Computed values

1. Hf2SnS6, 2D sheet: HSE CBM depth below vacuum 5.6 eV
2. K3BiO4(110) slab in P-1, 7.6 Å thick layer: DFT-LDA CBM depth below vacuum 3.2 eV
3. Cd2Zn3Se2Te3 in Cm, (010) surface, 6.4 Å film: GGA-PBEsol CBM depth below vacuum 3.7 eV
4. GaAl2Te3 in C2/m, 2D sheet, layer count 2: rVV10 CBM depth below vacuum 3.8 eV
5. LiO3(100) slab in Imm2, 5.4 Å thick layer: MS1 CBM depth below vacuum 4.8 eV
6. BaNiF6(11-20) slab in R-3m, 7.3 Å thick layer: HISS+SOC CBM depth below vacuum 6.4 eV
7. Ag2HgGeSe4(100) slab in I-42m, 14.7 Å thick layer: r2SCAN+D3(BJ) CBM depth below vacuum 5.3 eV
8. LiTl2TiCl6(10-10) slab in R-3, 8.0 Å thick layer: r²SCAN (remark: doubtful: the smearing may have much effect on the result) CBM depth below vacuum 4.5 eV
9. MgY2GeO6(11-20) slab in R-3, 5.4 Å thick layer: HSE CBM depth below vacuum 2.4 eV
10. CdSn4Te5 in I4, (110) surface, 13.9 Å film: HSE CBM depth below vacuum 4.0 eV
11. CaZnSi(11-20) slab in P6_3/mmc, 4.2 Å thick layer: r²SCAN CBM depth below vacuum 3.1 eV
12. Mg2Cd3Se2Te3(010) slab in Imm2, 8.9 Å thick layer: GGA-PBEsol CBM depth below vacuum 4.0 eV
13. MgNiO3(001) slab in Pnma, 9.7 Å thick layer: r²SCAN CBM depth below vacuum 6.1 eV
14. LiNd2O3H(010) slab in Immm, 5.5 Å thick layer: r²SCAN CBM depth below vacuum 2.7 eV
15. BiGaO3(001) slab in P2_1/c, 3.8 Å thick layer: HISS+SOC CBM depth below vacuum 2.2 eV
16. Ba2AuO2Br(11-20) slab in R-3m, 8.6 Å thick layer: SCAN+rVV10 CBM depth below vacuum 1.3 eV